First-principles data

r²SCAN predicts that Ti₂NbPtN in P4/mmm has a field gradient Vzz (Ti) of -7.44 ×10²¹ V/m², a field gradient's asymmetry (Ti) of 0.35, a quadrupole coupling size (Ti) of 44.4 MHz, a highest NQR line (Ti) of 9.41 MHz, a field gradient Vzz (Nb) of -12.5 ×10²¹ V/m² and a field gradient's asymmetry (Nb) of 0.00. r²SCAN predicts that YZrTaN₃ in P2₁/m has an absorption of a small sphere in water (400 to 700 nm) of 15 μm²/μm³ and an absorption of a small sphere in water (700 to 1350 nm) of 8.3 μm²/μm³. r2SCAN shifted to the HSE06 gap predicts that Na₂CuAsS₄ in I4̄ has a refractive index at 589 nm (across c) of 2.70 and a refractive index at 589 nm (along c) of 2.60. r²SCAN gives V₂Ir₅Pd in Amm2 a mean Bader charge (V) of 1.38 e, a mean Bader charge (Ir) of -0.50 e and a mean Bader charge (Pd) of -0.27 e. r²SCAN gives NbSiP in I4/mmm an interband ε2 (0.5 eV) of 38, an interband ε2 (0.75 eV) of 32, an interband ε2 (1 eV) of 28, an interband ε2 (1.25 eV) of 23, an interband ε2 (1.5 eV) of 23 and an interband ε2 (2 eV) of 17. r²SCAN predicts that AuGaAl in P4/nmm has a width of hyperbolic range of 0.00 eV and a mean interband ε2 from 800 to 2500 nm of 20. r2SCAN shifted to the HSE06 gap predicts that EuAl₂O(BO₃)₂ in R32 has a refractive index at 589 nm (across c) of 1.58 and a refractive index at 589 nm (along c) of 1.53. r2SCAN+U predicts that Cu3MnO6 in P21/c has a bulk over shear modulus of 2.28, a longitudinal sound speed of 6.48 km/s, a transverse sound speed of 3.41 km/s, a mean sound speed of 3.81 km/s, a Debye temperature of 534 K and a minimum lattice thermal conductivity of 1.6 W/(m K).